Calculated properties

At the r²SCAN+rVV10 level, C$_{7}$H$_{13}$ClN$_{2}$O (space group #2) shows a C45 of -0.1 GPa, a C46 of 0.3 GPa and a C56 of 0.1 GPa.
According to r2SCAN, Be2SnSiP4 (space group I-4) has a C11 of 152 GPa, a C12 of 56.2 GPa, a C13 of 56.5 GPa, a C33 of 151 GPa, a C44 of 76.7 GPa and a C66 of 77.5 GPa.
At the r2SCAN level, Cr2Ni6Pd (space group C2/m) shows a C44 of 134 GPa, a C55 of 83.5 GPa, a C66 of 127 GPa, a C15 of 32.7 GPa, a C25 of 2.8 GPa and a C35 of -34.2 GPa.
According to r²SCAN+U, CaO$_{7}$P$_{2}$V (space group #2) has a C24 of -4.6 GPa, a C25 of 4.2 GPa, a C26 of 30.7 GPa, a C34 of 2.8 GPa, a C35 of -14.0 GPa and a C36 of -8.4 GPa.
At the r2SCAN level, YSc2 (space group C2/m) shows a C44 of 33.0 GPa, a C55 of 27.3 GPa, a C66 of 30.9 GPa, a C15 of -5.4 GPa, a C25 of 10.6 GPa and a C35 of 5.5 GPa.
According to r2SCAN, Al$_{2}$GaV$_{2}$ (space group #15) has a C46 of -0.1 GPa.
At the r2SCAN level, Hf3Al5 (space group Pmmm) shows a C44 of 96.8 GPa, a C55 of 85.4 GPa and a C66 of 104 GPa.
At the r2SCAN level, HfIrNiSc (space group #216) shows a C11 of 210 GPa, a C12 of 142 GPa and a C44 of 70.7 GPa.
At the r2SCAN level, Na4BeAlSi4O12Cl (space group I-4) shows a C16 of -2.2 GPa.
At the r2SCAN level, Al$_{8}$MgY$_{3}$ (space group #160) shows a C11 of 138 GPa, a C12 of 53.2 GPa, a C13 of 48.8 GPa, a C33 of 151 GPa, a C44 of 45.3 GPa and a C14 of 14.3 GPa.
According to r²SCAN+rVV10, C9H11FN2O3 (space group P-1) has a C11 of 27.9 GPa, a C12 of 9.9 GPa, a C13 of 7.9 GPa, a C22 of 16.9 GPa, a C23 of 12.1 GPa and a C33 of 44.6 GPa.
At the r2SCAN level, Fe$_{3}$Ni$_{3}$Pt$_{2}$ (space group #47) shows a C11 of 286 GPa, a C12 of 170 GPa, a C13 of 169 GPa, a C22 of 318 GPa, a C23 of 160 GPa and a C33 of 277 GPa.